DFT results

With rev-vdW-DF2//r2SCAN+rVV10, we obtain for Ti(OMe)4 adsorbed on Si(100)-(2×1), with one OH and one H on each dimer, and every OH on the same side of the row (coverage 0.85 per nm², reacted: TiC4H13O5 (with OH from the surface, on Si)) (remark: not checked against measurements; counts from the monomer, though the vapour can be largely dimers; other products may be lower) a reactive adsorption energy from the gas (negative if exothermic) of -0.92 eV.
Calculations on MgCp2 adsorbed on dried amorphous SiO2, with strained, exposed Si and 1.4 free OH per nm² (coverage 0.69 per nm², reacted: split into MgC5H5 (on O) and C5H5 (on Si), 5 Mg-C bonds opened) with HSE06-D3//r2SCAN+rVV10 (remark: the same calculation in r2SCAN+rVV10 missed its lab check; one small patch, and a learned potential made the glass; the surface is metastable, as it has a lower form; other products may be lower) yield a reactive adsorption energy from the gas (negative if exothermic) of -2.65 eV.
Calculations on BCl3(ads) on clean Ir(111) (coverage 0.98 per nm², reacted: split into BCl2 (on Ir) and Cl (on Ir), 1 B-Cl bond opened) with vdW-DF2 (remark: the same calculation in r2SCAN+rVV10 missed its lab check; other products may be lower) yield a reactive adsorption energy from the gas (negative if exothermic) of -0.72 eV.
With HSE06-D3//r2SCAN+rVV10, we obtain for HCl adsorbed on hydroxylated MgO(111), with 13.1 bridging OH per nm² (coverage 1.09 per nm², reacted: split into Cl (unbound) and H (on O), 1 Cl-H bond opened) (remark: not checked against measurements; other products may be lower) a reactive adsorption energy from the gas (negative if exothermic) of -1.20 eV.
With ωB97M-V//r2SCAN+rVV10, we obtain for H2Se adsorbed on bare Ge(100), with buckled dimers (p(2×2)) (coverage 0.78 per nm², reacted: split into SeH (on Ge) and H (on Ge), 1 Se-H bond opened) (remark: the same calculation in r2SCAN+rVV10 missed its lab check; other products may be lower) a reactive adsorption energy from the gas (negative if exothermic) of -1.75 eV.
With ωB97M-V//r2SCAN+rVV10, we obtain for AlMe3 adsorbed on hydroxylated wurtzite ZnO(0001), with 5.6 bridging OH per nm² (coverage 0.92 per nm², reacted: split into AlC2H6 (on O) and CH3 (on Zn), 1 Al-C bond opened) (remark: not checked against measurements; the slab has an unscreened polarization field; counts from the monomer, though the vapour can be largely dimers; other products may be lower) a reactive adsorption energy from the gas (negative if exothermic) of -3.29 eV.
Calculations on trifluoroacetylacetone (enol) adsorbed on hydroxylated monoclinic HfO2(-111), with 2.3 terminal OH and 2.3 bridging OH per nm² (coverage 0.76 per nm², reacted: split into C5H4O2F3 (on Hf) and H (on O), 1 O-H bond opened) with ωB97M-V//r2SCAN+rVV10 (remark: not checked against measurements; other products may be lower) yield a reactive adsorption energy from the gas (negative if exothermic) of -2.23 eV.
Calculations on MeSO3H adsorbed on hydroxylated α-Al2O3(0001), with 15.3 bridging OH per nm² (coverage 0.73 per nm², reacted: split into CH3SO3 (unbound) and H (on O), 1 O-H bond opened) with ωB97M-V//r2SCAN+rVV10 (remark: not checked against measurements; other products may be lower) yield a reactive adsorption energy from the gas (negative if exothermic) of -1.48 eV.
Calculations on hydroxylated β-Ga2O3(010) (5.8 terminal + 5.8 bridging OH per nm²) with adsorbed SiH2Cl2 (coverage 0.73 per nm², reacted: split into SiH2Cl (on O) and Cl (on Ga), 1 Si-Cl bond opened) with HSE06-D3//r2SCAN+rVV10 (remark: not checked against measurements; other products may be lower) yield a reactive adsorption energy from the gas (negative if exothermic) of -1.76 eV.
Calculations on InMe3 adsorbed on amorphous Si3N4 with 4.3 NH2 and 4.3 NH per nm² (coverage 0.86 per nm², reacted: split into InC2H6 (on N) and CH3 (on Si), 1 In-C bond opened) with ωB97M-V//r2SCAN+rVV10 (remark: not checked against measurements; one small patch, and a learned potential made the glass; the surface is metastable, as it has a lower form; other products may be lower) yield a reactive adsorption energy from the gas (negative if exothermic) of -2.45 eV.
With r2SCAN+rVV10, we obtain for AlMe2(OiPr) adsorbed on bare AlN(10-10) (coverage 0.59 per nm², reacted: split into AlC4H10O (on Al and N) and CH3 (on Al), 1 Al-C bond opened) (remark: not checked against measurements; counts from the monomer, though the vapour can be largely dimers; other products may be lower) a reactive adsorption energy from the gas (negative if exothermic) of -4.53 eV.
With RPBE-D3//r2SCAN+rVV10, we obtain for SiCl4 on the bare (110) surface of rutile GeO2 (coverage 0.93 per nm², reacted: split into SiCl3 (on O) and Cl (on Ge), 1 Si-Cl bond opened) (remark: not checked against measurements; depends on the slab's thickness; other products may be lower) a reactive adsorption energy from the gas (negative if exothermic) of -1.43 eV.
Calculations on atomic H adsorbed on 4H-SiC(0001), with one H on each top Si atom (coverage 1.02 per nm², reacted: H2 (with H from the surface, unbound)) with r2SCAN+rVV10 (remark: not checked against measurements; other products may be lower) yield a reactive adsorption energy from the gas (negative if exothermic) of -0.76 eV.
With r2SCAN+rVV10, we obtain for SiH4 adsorbed on bare RuO2(110) (coverage 0.85 per nm², reacted: split into SiH2 (on O and Ru), H (on O) and H (on Ru), 2 Si-H bonds opened) (remark: this method missed its lab check; the slab's magnetism is unchecked; the slab's magnetism is probably much exaggerated; other products may be lower) a reactive adsorption energy from the gas (negative if exothermic) of -3.51 eV.
Calculations on SiCl4 on hydroxylated bixbyite Y2O3(111) with 3.1 bridging OH per nm² (coverage 0.52 per nm², reacted: split into SiCl3 (on O and Y) and Cl (on Y), 1 Si-Cl bond opened) with ωB97M-V//r2SCAN+rVV10 (remark: not checked against measurements; other products may be lower) yield a reactive adsorption energy from the gas (negative if exothermic) of -4.30 eV.
With r2SCAN+rVV10, we obtain for H2Se adsorbed on bare NiAl(110) (coverage 1.08 per nm², reacted: split into Se (on Al and Ni) and 2 × H (on Ni), 2 Se-H bonds opened) (remark: this method missed its lab check; other products may be lower) a reactive adsorption energy from the gas (negative if exothermic) of -3.18 eV.